## (CH3)2NNH2 adsorbed on Ru(0001) precovered with 9.8 CO per nm², 1.02 nm² cell
rev-vdW-DF2 results
remark: the layer rearranges into a higher form than its reference, and a lower one may exist
shortest bond from adsorbate N to surface Ru: 2.17 Å
longest C-N bond length within the adsorbate: 1.49 Å
N-N bond length within the adsorbate: 1.48 Å